W on Si's site in 4H-SiC (space group P63mc) (site 2a at 0 0 0, in the growth that favours it most) was studied in r²SCAN with HSE06 band edges, where its E_form at the VBM (q = +2) equals 1.34 eV, its E_form at the VBM (q = +1) equals 2.55 eV, its E_form at the VBM (q = 0) equals 4.35 eV, its E_form at the VBM (q = -1) equals 7.61 eV and its E_form at the VBM (q = -2) equals 11.45 eV.

Within r2SCAN, cubic Sc3ZnN(100) (space group Pm-3m, #221) (outermost layer Sc2N, subsurface ScZn and, on the other side, outermost layer ScZn, subsurface Sc2N) is found to have a surface energy averaged over both terminations of 1.46 J/m2 and an average tensile surface stress (τ_11 + τ_22)/2 of 0.8 N/m.

Within r²SCAN with HSE06 band edges, the O(i) defect in monoclinic K4B10O15(OH)4 (space group C2/c, #15) is found to have a zero-phonon line energy E_ZPL for capture of an electron by the defect with charge -1 of 3.56 eV, a relaxation energy for electron capture in charge state -1 of 1.34 eV, a ⟨ħω⟩ (e⁻ capture, initial q = -1) of 109 meV, a S (Huang–Rhys, lower bound) for e⁻ capture at q = -1 of 12.3, a classical CC-diagram barrier to nonradiative electron trapping by a defect of charge -1 of 0.93 eV and an emission maximum assuming radiative electron capture by a center of charge -1 of 2.23 eV.

The Cr(As) defect in monoclinic BaAs2O6 (space group C2/c, #15) (site 4e at 0 0.69 0.25) was studied in r²SCAN with HSE06 band edges, where its ZPL energy for hole capture by the -1 charge state equals 3.24 eV, its relaxation energy for hole capture in charge state -1 equals 1.84 eV, its ⟨ħω⟩ (h⁺ capture, initial q = -1) equals 45 meV, its classical barrier ΔE_b for non-radiative hole capture in the -1 charge state equals 0.26 eV, its peak photon energy emitted if hole capture by the -1 charge state is radiative equals 1.40 eV and its emission FWHM at room temperature for hole capture in charge state -1 equals 0.81 eV.